{"formula": "SiB2O5", "sg": "P3121, trigonal", "xc": "the RPA on the volume (on r2SCAN's orbitals)", "RPA equilibrium volume [A^3/atom]": 11.08}
{"formula": "Tl4Sb4TeS7 (010) surface", "sg": "P1, triclinic", "xc": "r2SCAN+rVV10", "surface energy σ [J m-2]": 0.3}
{"formula": "K2CuNbSe4 (potassium copper niobium selenide)", "sg": "Fddd, orthorhombic", "xc": "HSEsol", "formation enthalpy [eV per atom]": -1.1}
{"formula": "PrCuO3 (praseodymium copper oxide)", "sg": "Pnma, orthorhombic", "case": "nonmagnetic calculation", "xc": "r2SCAN+U", "volume per atom [A^3/atom]": 13}
{"formula": "Sr3Nb2As4 (strontium niobium arsenide)", "sg": "C2/m, monoclinic", "xc": "r²SCAN", "mass density [g/cm³]": 5.28, "decomposition energy ΔEd (compound minus competing phases) [meV/atom]": 219, "cohesive energy of the solid [eV per atom]": 4.19, "Fermi-level density of states [per eV per atom]": 0.11}
{"formula": "WVLaKO6 (01-18) surface", "sg": "R-3, rhombohedral", "xc": "r²SCAN", "surface energy σ [J m-2]": 1.3}
{"formula": "metaboric acid", "sg": "P212121, orthorhombic", "xc": "HSE06", "theoretical minimum direct band gap [eV]": 8.96}
{"formula": "TiNb2MoAs4", "sg": "Pm", "xc": "r²SCAN", "modulus of elasticity in shear [GPa]": 83, "E [GPa]": 208}
{"formula": "MnInF3", "sg": "P213", "xc": "r2SCAN+U", "spin-spiral energy gain over the lowest collinear state [meV per magnetic atom]": 1.3, "spin-spiral rotation angle per unit length [° per nm]": 172, "modulation period of the spiral spin structure [Å]": 21, "angle away from parallel or antiparallel alignment for the spiral's nearest rotating spins [°]": 61}
{"formula": "intermetallic Mn4Rh3Pt (100) surface", "sg": "P4/mmm, tetragonal", "xc": "r²SCAN", "surface energy σ [J m-2]": 2.0}
{"formula": "RbLiCl2", "sg": "P3121", "xc": "r²SCAN", "mass density [g/cm³]": 2.30, "decomposition energy ΔEd (compound minus competing phases) [meV/atom]": 10, "cohesive energy of the solid [eV per atom]": 3.38}
{"formula": "zircon (ZrSiO4)", "case": "(100)-oriented surface", "xc": "r²SCAN", "IP [eV]": 7.7}
{"formula": "Al2SiO5", "sg": "C2/c", "experimental value": "Al2SiO5 (andalusite, Pnnm): density 3.2 g/cm³ (approximate)", "xc": "SCAN", "mass density [g/cm³]": 4.01}
{"formula": "Ag2Zn2O5", "sg": "P-4m2, tetragonal", "xc": "r²SCAN", "net magnetization [μB per atom]": 0.0}
{"formula": "Sn2OS3", "sg": "P21/m, monoclinic", "xc": "r2SCAN+rVV10", "volume per atom [A^3/atom]": 21}
{"formula": "intermetallic Ni4Pd3Cu", "sg": "P4mm, tetragonal", "xc": "r²SCAN", "bulk modulus B [GPa]": 190}